Within PBEsol ΔSCF on r²SCAN+rVV10 geometries, a C atom (bonded to H and 2 C; one of 5 alike) of intact adsorbed aniline on pristine copper (111) substrate (coverage 1.14 per nm²) (remark: not checked against measurements) is found to have a core-level C 1s binding-energy shift (relative to C bonded to H and 2 C in gaseous aniline, a mean over 5 such atoms, after adding the adsorbate-free surface's work function) of -0.49 eV.